First-principles data

formula  symmetry  method  remark  energy relative to the composition-weighted average of MgO and CdO in their Fm-3m forms [meV/atom]
MgCd3O4  Pm-3m  PBE+D4  doubtful: it includes the strain energy of another functional's geometry  91.08